{"compound": "Ag4Sc11Zn9", "space_group": "Cmmm", "method": "r2SCAN", "Drude plasma frequency [eV]": 3.13, "Fermi velocity vF (rms) [×10⁵ m/s]": 3.17, "λ × ρ0 [×10⁻¹⁶ Ω m²]": 17.2, "ωp,min [eV]": 2.55, "ωp,max [eV]": 3.99, "ρ0λ along the best axis [×10⁻¹⁶ Ω m²]": 11.6}
{"compound": "GaLaRu", "space_group": "C2/m", "method": "r2SCAN", "Drude plasma frequency [eV]": 3.14, "Fermi velocity vF (rms) [×10⁵ m/s]": 3.61, "λ × ρ0 [×10⁻¹⁶ Ω m²]": 19.4, "ωp,min [eV]": 2.44, "ωp,max [eV]": 3.73, "ρ0λ along the best axis [×10⁻¹⁶ Ω m²]": 15.2}
{"compound": "La3Ni2Zn4", "space_group": "C2/m", "method": "r2SCAN", "Drude plasma frequency [eV]": 3.96, "Fermi velocity vF (rms) [×10⁵ m/s]": 4.33, "λ × ρ0 [×10⁻¹⁶ Ω m²]": 14.8, "ωp,min [eV]": 3.45, "ωp,max [eV]": 4.42, "ρ0λ along the best axis [×10⁻¹⁶ Ω m²]": 12.4}
{"compound": "PSe2Y4Zn", "space_group": "P2/m", "method": "r2SCAN", "Drude plasma frequency [eV]": 2.48, "Fermi velocity vF (rms) [×10⁵ m/s]": 3.16, "λ × ρ0 [×10⁻¹⁶ Ω m²]": 28.0, "ωp,min [eV]": 2.21, "ωp,max [eV]": 2.69, "ρ0λ along the best axis [×10⁻¹⁶ Ω m²]": 24.8}
{"compound": "Zn6Al", "space_group": "P4/nbm", "method": "r2SCAN", "Drude plasma frequency [eV]": 7.96, "Fermi velocity vF (rms) [×10⁵ m/s]": 12.6, "λ × ρ0 [×10⁻¹⁶ Ω m²]": 10.3, "ωp,min [eV]": 7.73, "ωp,max [eV]": 8.07, "ρ0λ along the best axis [×10⁻¹⁶ Ω m²]": 9.98}
{"compound": "HfInRu2", "space_group": "Fm-3m", "method": "r2SCAN", "Drude plasma frequency [eV]": 4.14, "Fermi velocity vF (rms) [×10⁵ m/s]": 3.39, "λ × ρ0 [×10⁻¹⁶ Ω m²]": 10.5}
{"compound": "Ir4La2MgSb3", "space_group": "P-4m2", "method": "r2SCAN", "Drude plasma frequency [eV]": 2.99, "Fermi velocity vF (rms) [×10⁵ m/s]": 4.18, "λ × ρ0 [×10⁻¹⁶ Ω m²]": 24.8, "ωp,min [eV]": 2.60, "ωp,max [eV]": 3.17, "ρ0λ along the best axis [×10⁻¹⁶ Ω m²]": 22.2}
{"compound": "Ni8RhSe8", "space_group": "Fm-3m", "method": "r2SCAN", "Drude plasma frequency [eV]": 2.72, "Fermi velocity vF (rms) [×10⁵ m/s]": 2.43, "λ × ρ0 [×10⁻¹⁶ Ω m²]": 18.3, "transport spin polarization Pt [%]": 25}
{"compound": "Au7Zn5", "space_group": "C2/m", "method": "r2SCAN", "Drude plasma frequency [eV]": 7.02, "Fermi velocity vF (rms) [×10⁵ m/s]": 11.0, "λ × ρ0 [×10⁻¹⁶ Ω m²]": 11.5, "ωp,min [eV]": 6.50, "ωp,max [eV]": 7.27, "ρ0λ along the best axis [×10⁻¹⁶ Ω m²]": 10.8}
{"compound": "Si2SrZn", "space_group": "Pnma", "method": "r2SCAN", "Drude plasma frequency [eV]": 1.57, "Fermi velocity vF (rms) [×10⁵ m/s]": 4.02, "λ × ρ0 [×10⁻¹⁶ Ω m²]": 91.9, "ωp,min [eV]": 1.05, "ωp,max [eV]": 2.25, "ρ0λ along the best axis [×10⁻¹⁶ Ω m²]": 51.7}
{"compound": "Ca2Sc3Pt4", "space_group": "P21/c", "method": "r2SCAN", "Drude plasma frequency [eV]": 2.54, "Fermi velocity vF (rms) [×10⁵ m/s]": 3.10, "λ × ρ0 [×10⁻¹⁶ Ω m²]": 25.5, "ωp,min [eV]": 2.02, "ωp,max [eV]": 2.87, "ρ0λ along the best axis [×10⁻¹⁶ Ω m²]": 20.7}
{"compound": "TiCuGa2", "space_group": "P4/mmm", "method": "r2SCAN", "Drude plasma frequency [eV]": 4.82, "Fermi velocity vF (rms) [×10⁵ m/s]": 5.74, "λ × ρ0 [×10⁻¹⁶ Ω m²]": 13.4, "ωp,min [eV]": 4.54, "ωp,max [eV]": 5.32, "ρ0λ along the best axis [×10⁻¹⁶ Ω m²]": 10.4}